{"formula": "IrCl₃* → IrCl₂* + Cl* elementary reaction on Si-terminated IrSi ((011) facet, axes b < a < c) with an I precoverage of 8.3 per nm²", "case": "1.57 nm² cell", "xc": "harmonic transition-state theory on rev-vdW-DF2", "remark": "this method missed its lab check on clean surfaces' barriers; the layer rearranges into a higher form than its reference, and a lower one may exist; any barrier to entering the layer is left out; only an estimate, as no saddle converged; may be too fast, as any rise to the separated fragments isn't counted", "log10(s_r) at 300 °C, with s_r the reactive sticking coefficient without blocking by the layer": 0.0}
{"formula": "Rh(acac)2* on the Rh(100) surface", "case": "acac: acetylacetonate", "xc": "rev-vdW-DF2", "remark": "this method missed its lab check", "reaction energy to form it from solid rhodium and gaseous CH₄, H₂O and H₂ [eV]": 8.36}
{"formula": "4H-SiC", "sg": "P63mc", "case": "Nb on Si's site, 4H polytype, charge 0, spin 1/2, on the quasi-cubic site of Si, about C1 symmetry, nucleus: Si with 4 C at 1.86 to 1.91 Å, 3.03 Å from the atom with the most spin", "xc": "DD-PBE0 on HSE06 geometries", "remark": "not fully relaxed", "spin-up minus spin-down electron count in the atom's Voronoi cell [electrons]": 0.016}
{"formula": "amorphous SiO₂ with 4.1 OH/nm²", "case": "band of the Si-O stretch of O bonded to Hf and Si (the lower in wavenumber of 2 such; one mode per cell) at the reacting site after the step O-H* + O-Hf(C5H5)(NMe2)2* → (O)2Hf(C5H5)(NMe2)* + HNMe2 (earlier: HfCp(NMe2)3 binds at O-H and loses NMe2 as HNMe2), 1.5 nm² cell", "xc": "r²SCAN+rVV10", "remark": "one small patch, and a learned potential made the glass; the product may have lower forms", "relative contribution of the named vibration to the band [%]": 59}
{"formula": "diamond cubic Si", "sg": "Fd-3m", "case": "Te on Si's site next to interstitial F, charge 0, spin 1/2, about C3v symmetry, nucleus: Si with 4 Si at 2.35 to 2.36 Å, 3.68 Å from the atom with the most spin, mean of 6 alike", "xc": "r²SCAN on HSE06 geometries", "remark": "the cell is far too small for this state; sensitive to the k-mesh", "spin-up minus spin-down electron count in the atom's Voronoi cell [electrons]": 0.011}
{"formula": "cubic Y2O3", "sg": "Ia-3", "case": "interstitial H, net spin 1 μB at charge 0 and 0 μB at charge -1, in a metastable form at charge 0", "xc": "HSE", "remark": "one charge is never the lowest (negative U); such barriers missed their lab check, and real ones can be far lower", "classical electron-capture energy barrier from the crossing of the configuration-coordinate curves, initial charge 0 [eV]": 0.89, "ΔE_b for e⁻ capture (Marcus), initial charge state 0 [eV]": 1.13}
{"formula": "NH-terminated TiN(111) (1 ML of NH on the sites of the next N layer)", "case": "In atom (in C2H6In; bonded to 2 C, and to 2 N of the surface) of the adsorbed product of the step N-H* + InMe3 → N-InMe2* + CH4, coverage 1.08 per nm²", "xc": "r²SCAN on r²SCAN+rVV10 geometries", "remark": "an idealized termination; the product may have lower forms; the hole is probably overscreened in this small cell", "Bader charge of In with the core hole (hole charge included) [e]": 1.66, "Bader electron gain ΔN of the adsorbate in response to core ionization (overestimates the transferred charge)": 0.59}
{"formula": "H/Si(001)-(2×1), H-covered everywhere but the reaction site", "case": "reaction SiHCl3(g) → SiHCl2* + Cl* (dissociative adsorption; SiHCl2 goes to the P atom and Cl to the Si atom) at the two atoms of one dimer (bare Si and bare P), 2.36 nm² cell", "xc": "transition-state theory on RPBE//r²SCAN+rVV10", "remark": "r2SCAN+rVV10 missed its lab check on barriers", "base-10 logarithm of the per-site rate (s⁻¹, per free site) of barrier crossing from the gas at 1 Torr and 400 °C": -8.7, "base-10 logarithm of the per-site rate (s⁻¹, per free site) of barrier crossing from the gas at 1 Torr and 600 °C": -6.4, "base-10 logarithm of the per-site rate (s⁻¹, per free site) of barrier crossing from the gas at 1 Torr and 800 °C": -5.0, "base-10 logarithm of the per-site rate (s⁻¹, per free site) of barrier crossing from the gas at 1 Torr and 1000 °C": -4.0}
{"formula": "Cu", "sg": "Fm-3m", "case": "adsorbed atomic Si on the (111) surface, unreconstructed, with the B step (close-packed, with a triangular microfacet), on the vicinal (332) surface with terraces 11.7 Å wide, one Si per 7.6 Å of step, with Si at the step, in an fcc hollow, bonded to 1 Cu of the terrace and 2 Cu of the step's edge", "xc": "GGA-PBEsol", "remark": "not checked against measurements; on a coarse k-mesh; may be a saddle", "relative energy ΔE with respect to the preferred site at the step [eV]": 1.03}
{"formula": "amorphous 5:1:6 indium-gallium-zinc oxide", "case": "Zn atom (bonded to 6 O at 2.01 to 2.44 Å), defect-free, quenched sample 7", "xc": "r²SCAN with semicore states", "remark": "such values missed their lab check; a learned potential made the glass", "⁶⁷Zn C_Q [MHz]": -20.7}
{"formula": "amorphous In-Ga-O with In:Ga = 3:1", "case": "O atom (bonded to 3 In and 1 Ga; 3.60 Å from the defect) at an O vacancy holding two H (charge 0; as two H on metals; the missing O was bonded to 3 In and 1 Ga; nearest metals Ga at 2.1 Å, In at 2.2 Å, In at 2.2 Å, In at 2.3 Å and In at 3.6 Å)", "xc": "HSE06 on r²SCAN geometries", "remark": "such values missed their lab check; a learned potential made the glass", "¹⁷O C_Q [MHz]": -3.17}
{"formula": "AlMe2(OiPr) adsorbed on fluorinated anatase TiO2(101), with 5.2 terminal F and 5.2 bridging F per nm²", "case": "coverage 0.86 per nm², intact", "xc": "r²SCAN+rVV10", "E_def,surf [eV]": 1.92, "adsorbate distortion energy [eV]": 0.80, "interaction energy of the deformed adsorbate and surface [eV]": -4.40, "nonlocal dispersion contribution to the adsorption energy [eV]": -0.49}
{"formula": "MoSi₂", "sg": "I4/mmm", "case": "freestanding 1.19 nm thick membrane with (101) surface orientation, made, 12 atomic layers, both faces Si-terminated and cut 0.99 Å above the next Mo layer, with 7.4 O atoms/nm² adsorbed in an ordered layer on the top face", "xc": "PBEsol on rescaled r²SCAN geometries", "remark": "this method missed its lab check on elements' work functions", "mean work function φ (upper and lower surfaces) [eV]": 5.72}
{"formula": "monoanion [Fe(C₂H₅O₇P₂)(H₂O)₄]⁻ in water solution", "case": "octahedral, quintet, ligand bound by 2 phosphoryl O, protonated at alcohol O and phosphoryl O; ligand, in any protonation state: 1-hydroxyethane-1,1-diphosphonate", "xc": "ωB97M-V/SMD//B3LYP-D4 with 12 explicit outer waters", "total IAO charge of the explicit outer hydration shell [e]": -0.28}
{"formula": "hexagonal La₂O₃", "sg": "P-3m1", "case": "Cr replacing La (Cr_La), net spin 3 μB at charge 0 and 4 μB at charge -1", "xc": "DD-r²SCAN", "remark": "such values missed their lab check", "vertical transition energy for radiative electron capture, initial charge state 0 [eV]": 0.64, "vertical photoionisation energy for electron release from charge state -1 [eV]": 4.41}
{"formula": "monoclinic ZrO2", "sg": "P21/c", "case": "Ge on Zr's site next to Si on Zr's site, charge +1, spin 1/2, about C1 symmetry, nucleus: Zr with 7 O at 2.04 to 2.29 Å, 2.19 Å from the atom with the most spin", "xc": "DD-PBE0 on HSE06 geometries", "remark": "the isotropic part is numerically unsure by about 3 MHz; the isotropic part lacks core polarization", "isotropic ⁹¹Zr HFCC [MHz]": 5.55}